{"formula": "MoOCl4 adsorbed on a bare RuAl(110) slab", "case": "non-dissociative adsorption, θ = 1.00 nm⁻²", "xc": "vdW-DF2", "remark": "at best metastable, as a reacted form is lower in r2SCAN+rVV10", "shortest Mo-Al bond length between adsorbate and surface [Å]": 2.71}
{"formula": "the gas-phase dissociative electron attachment e⁻ + S2F10 → SF5⁻ + SF5", "case": "parent molecule: disulfur decafluoride", "xc": "ωB97M-V//ωB97X-D3(BJ)", "remark": "not checked against measurements", "thermochemical threshold at 0 K [eV]": -2.48}